Calculated properties

- GB diffusion of Bi in the Σ5 (310)[001] symmetric tilt GB of fcc Cu: PBEsol (remark: the same calculation in r2SCAN missed its lab check; may depend on the cell's width) segregation energy from its most stable site in bulk Cu (negative if bound) -1.69 eV